Calculated properties

- rutile SnO2, vanadium-for-Sn substitution, spin-polarized, total moment 1 μB at charge state 0 and 2 μB at charge state -1: HISS (remark: such barriers missed their lab check, and real ones can be far lower) classical e⁻ capture barrier (CCD curve crossing, q_initial = 0) 0.01 eV, Marcus barrier for electron capture in charge state 0 0.01 eV, ΔEb for hole capture, q = -1 (classical, from potential energy curves along the configuration coordinate) 0.97 eV, Eb (Marcus), hole capture, q = -1 0.91 eV
- low quartz (SiO2), (C_O + S_O) complex, charge +1, spin 1/2, about C1 symmetry, nucleus: Si with 3 O at 1.60 to 1.64 Å and 1 C at 1.86 Å, 1.86 Å from the atom with the most spin: r2SCAN on HSE06 geometries (remark: the isotropic part lacks core polarization) Fermi-contact hyperfine coupling a for silicon-29 34.8 MHz, silicon-29 dipolar hyperfine coupling constant (A∥ − A_iso)/2 -2.32 MHz
- Si3N4(0001) (beta phase) with surface concentrations of 6.0 × 10¹⁴ F/cm² and 6.0 × 10¹⁴ NH/cm², etch step (*N)SiF3 + Cl(g) → *N• + SiClF3(g) (Cl• breaking the last Si-N back bond, from the Si side; once the site has reacted with 2 HF), 1.50 nm² surface cell: HSE06-D3(BJ)//r2SCAN+rVV10 (remark: not checked against measurements; without the halogen atom's spin-orbit coupling) E_ads of the reactant prior to reaction (more negative = stronger binding) -0.46 eV, energy of reaction between the separated reactants and the separated products 0.20 eV, energy change from the separated reactants to the products as adsorbed, desorption not included -0.20 eV
- Ge-doped (10-12)[1-210] symmetric tilt GB in hcp Ru, replacing the most tightly squeezed ruthenium atom, one solute atom for every 0.69 nm²: DFT (r2SCAN) (remark: this method missed its lab check) segregation energy ΔE_seg from a bulk Ru substitutional site (negative if bound) -0.83 eV